First-principles data

B2 CoFe (space group Pm-3m) by GGA-PBE (remark: doubtful: it includes the strain energy of another functional's geometry) => formation energy per atom -0.05 eV/atom
Ga2AlN3 (space group P3m1, #156), ordered P3m1 structure with 17% unlike-atom pairs by SCAN (remark: doubtful: it includes the strain energy of another functional's geometry) => formation energy per atom -0.91 eV/atom
BiAlSe3 (space group R3c) by GGA-PBEsol => formation energy per atom -0.52 eV/atom
Ga2BC2 (space group I4/mmm, #139) by GGA-PBE => formation energy per atom 0.68 eV/atom
LuScCl6 (space group R3) by r2SCAN meta-GGA (remark: doubtful: it includes the strain energy of another functional's geometry) => formation energy per atom -2.51 eV/atom
SbAl5P3As3 (space group Cm, #8) by PET-MAD-S 1.6 (machine-learned potential) => formation energy per atom -0.45 eV/atom
Hf2VN3 (space group P2/m, #10) by GGA-PBEsol => formation energy per atom -1.68 eV/atom
LaAsSe3 (space group P2_1/m, #11) by AM05 (remark: doubtful: it includes the strain energy of another functional's geometry) => formation energy per atom -1.06 eV/atom
K6BiSbO8 (space group P2) by MACE-MPA-0 (machine-learned potential) => formation energy per atom -1.56 eV/atom
Co2NiSi6 (space group I4/mmm, #139) by GGA-PBE => formation energy per atom -0.46 eV/atom
InSbSe2Te (space group R3m, #160) by PET-MAD-S 1.6+D3(BJ) (machine-learned potential) => formation energy per atom -0.45 eV/atom
InGa4Sb5 (space group I-4) by GGA-PBEsol => formation energy per atom -0.11 eV/atom